Calculated properties

According to WC, orthorhombic C₂KO₂Rb (No. 63) (remark: doubtful: it includes the strain energy of another functional's geometry) has a mixing energy relative to KCO and RbCO in the I4/mmm structure of 5.457 meV per atom. According to HSE12, orthorhombic C₄K₃O₄Rb (No. 38) (remark: doubtful: it includes the strain energy of another functional's geometry) has a mixing energy relative to KCO and RbCO in the I4/mmm structure of 4.918 meV per atom.